r2SCAN-D4/SMD//B3LYP-D4 with 12 explicit outer waters gives the aqueous equilibrium [Cu(H2O)4]⁺ + CH5N ⇌ [Cu(CH5N)(H2O)3]⁺ + H2O (ligand, in any protonation state: methylamine) (remark: the same calculation in ωB97M-V/SMD missed its lab check; the method's mean absolute error on like measurements is 1.9 log units) a base-10 logarithm of the binding constant K at 25 °C of 7.0. scalar-relativistic LDA gives an isolated pair of neutral B and Co atoms (lowest electronic state found, spin-unrestricted) (remark: unlike r2SCAN's) a number of unpaired electrons (n<sub>α</sub> − n<sub>β</sub>) at r = 0.2 Å of 0.00, a number of unpaired electrons (n<sub>α</sub> − n<sub>β</sub>) at r = 0.4 Å of 0.00, a number of unpaired electrons (n<sub>α</sub> − n<sub>β</sub>) at r = 0.45 Å of 0.00, a number of unpaired electrons (n<sub>α</sub> − n<sub>β</sub>) at r = 0.5 Å of 0.00, a number of unpaired electrons (n<sub>α</sub> − n<sub>β</sub>) at r = 0.6 Å of 0.00 and a number of unpaired electrons (n<sub>α</sub> − n<sub>β</sub>) at r = 1.3 Å of 0.00. r2SCAN+rVV10 gives the removal of one surface atom as MoCl5(g) on 1L MoS<sub>2</sub>, chlorine-for-sulfur substitution, 8.6 atoms/nm² (periodic surface cell, 1.40 nm² in area) (remark: not checked against measurements; a rebuilt layer, which a real surface needn't reach; an upper bound) a removal energy at the easiest site found, with any ligands taken from the surface of 9.09 eV. rev-vdW-DF2//r2SCAN+rVV10 gives the etch step (*O)2Si(CH3)2 + HF(g) + H2O(g) → (*O)SiF(CH3)2 + *OH + H2O(g) (HF breaking the Si-O back bond, with H2O as the proton's relay) on amorphous SiO2 with 4.1 Si-CH3 per nm² (at the Si that starts bonded to O at 1.64, O at 1.65, C at 1.84 and C at 1.85 Å, whose 1.65 Å bond breaks, 1.45 nm² cell) (remark: r2SCAN+rVV10 missed its lab check on barriers; a lower adsorbed state, with the proton already passed, may exist; may include the release of crowding strain; one patch of a glass that a learned potential made; one site of one small amorphous model) an activation barrier relative to the adsorbed reactants of 1.23 eV. scalar-relativistic r2SCAN predicts that a neutral Mn atom interacting with a neutral In atom in vacuum (lowest electronic state found, head-on collision, vs. center-of-mass energy) (remark: not checked against measurements) has a r<sub>min</sub> at 1 eV of 2.056 Å, a r<sub>min</sub> at 3 eV of 1.885 Å, a r<sub>min</sub> at 10 eV of 1.644 Å, a r<sub>min</sub> at 30 eV of 1.396 Å, a r<sub>min</sub> at 100 eV of 1.101 Å and a r<sub>min</sub> at 300 eV of 0.839 Å. r2SCAN+rVV10 gives pseudomorphic molybdenum on TiN(111) with a complete oxygen monolayer in the next nitrogen sites (film thickness of 3 monolayers) (remark: an idealized termination) a work function of 4.50 eV, a min. distance, first deposited layer to substrate oxygen atoms of 2.09 Å, an atoms-in-molecules (AIM) charge per atom of the first layer of 0.33 e, a surface-layer spin moment per atom, magnitude, from Hirshfeld analysis of 0.00 μB and a d-band center (ε<sub>d</sub>) of the topmost layer relative to E<sub>F</sub> of -0.19 eV. HSE06+D3(BJ) predicts that an O dangling bond (backed by three Hf) near the interface of amorphous HfO2 on monolayer MoS2 (2.0 Å into the amorphous HfO2 from interface 1) (remark: one site in one model; the carrier is trapped on other atoms nearby) has a total spin moment in charge state 0 of 1 μB, a nearest-neighbor distance of the O atom, to Hf, charge state 0 of 2.122 Å, an IAO charge of the O atom, charge state 0 of -0.87 e and a Hirshfeld spin population of the most spin-polarized atom, O, charge state 0 of 0.79 μB. transition-state theory on optB88-vdW//r2SCAN+rVV10 gives the reaction Si-H* + Ru(chd)(CO)3 → Si-Ru(CO)3(chd·H)* (Ru(chd)(CO)3 = tricarbonyl(1,3-cyclohexadiene)ruthenium) on Si(100)-(2×1), with one H on each dimer atom (1.18 nm² cell, gas at 10 Pa) (remark: r2SCAN+rVV10 missed its lab check on sticking probabilities; the saddle may be that of another motion; with estimated vibrations) an activation energy for reaction out of the adsorbed state from the Arrhenius equation at 250 °C of 1.13 eV, a log10 of the rate constant from the adsorbed state in s⁻¹ at 250 °C of 2.7, a log10 of the reverse rate constant in s⁻¹ at 250 °C of 4.9 and a log10 of the site-normalised forward rate (s⁻¹) at 250 °C, reverse step neglected of -5.6. LAK on r2SCAN geometries gives an O atom (bonded to 4 In; 3.74 Å from the defect) at an O vacancy holding two H (charge +2; as one H on metal and a hydroxyl; the missing O was bonded to 3 In; nearest metals In at 1.8 Å, In at 2.3 Å, In at 2.3 Å, In at 3.2 Å and In at 3.6 Å) in amorphous indium gallium zinc oxide with an atomic ratio of In:Ga:Zn = 10:1:1 (remark: such values missed their lab check; a learned potential made the glass) a C_Q(¹⁷O) of 2.70 MHz. r2SCAN-D4/SMD//B3LYP-D4 gives the aqueous-phase reaction between Si(NH<sub>2</sub>)<sub>2</sub>(NHSiH<sub>3</sub>)<sub>2</sub> and H<sub>3</sub>PO<sub>4</sub> giving Si(NH<sub>2</sub>)<sub>2</sub>(NHSiH<sub>3</sub>)(OP(O)(OH)<sub>2</sub>) and SiH<sub>3</sub>(NH<sub>2</sub>) (1 M undissociated species in pure water, implicit solvent only) (remark: checked against only a few measurements) a free-energy change ΔG from reactants to products at 25 °C of -71.6 kJ mol⁻¹. r2SCAN-D4//ωB97X-D3(BJ) predicts that dissociative ionization of gaseous ScCl by electron impact to form Sc⁺ + Cl + 2 e⁻ (remark: not checked against measurements; a ground state's spin is unsure; an electronic state is unsure) has a minimum energy thermochemically required for the reaction at 0 K of 11.08 eV. r2SCAN+rVV10 gives polar orthorhombic ZrO<sub>2</sub> with C substituting for 6.25% of the cations (fully relaxed, one Zr<sub>30</sub>C<sub>2</sub>O<sub>64</sub> SQS, uniform shift-across (SA) switching path through Pbcm, O passing through the cation planes) an average anion displacement during polarization switching, measured against the cations of 0.750 Å and an effective charge of an anion over its travel of -2.01 e.